We ran PET-MAD-S 1.6+D3(BJ) (machine-learned potential) on FHfN (F-43m, cubic) (-3.6% [111] uniaxial strain) and found that its cell volume per atom is 11.1 Å³ per atom.

We ran LDA on WReS4 (P21/m) (at 2 GPa) and found that its cell volume per atom is 16.5 Å³ per atom.

When AlMo2N4W (Cm, monoclinic) (+1.5% equibiaxial strain in (001)) is calculated with MACE-MPA-0 (machine-learned potential), the cell volume per atom is 12.0 Å³ per atom.

We ran PBE on BiNaS2 (R-3m, rhombohedral) and found that its cell volume per atom is 24.5 Å³ per atom.